Task: estimate the transition-state theory on rev-vdW-DF2//r2SCAN+rVV10 result for the reaction OH* + PhSH → SPh* + H2O (PhSH = benzenethiol) on methylated amorphous SiO2 (a model of SiOCH), with 2.8 Si-CH3 and 1.4 OH per nm² (1.45 nm² cell, gas at 10 Pa) (remark: this method missed its lab check on sticking probabilities; one patch of a glass that a learned potential made; the slab may have a lower form).
Answer: Arrhenius activation energy E$_a$ with the adsorbed state as initial state, T = 250 °C 1.70 eV, log10 of the rate constant from the adsorbed state in s⁻¹ at 250 °C -4.6, log10 of the reverse rate constant in s⁻¹ at 250 °C 4.1 and log10 of the reaction probability at 250 °C -15.2